Computed values

Q: What does PBEsol give for AuPdTi2 [No. 25]?
A: The near-Fermi-level density of states (DOS, window half-width ≈ 0.4 eV) is 1.135 states/eV per atom.